Simulation summary

indium(III) telluride (No. 12) by r2SCAN+rVV10 → mean Bader charge (In) 0.90 e, mean Bader charge (Te) -0.60 e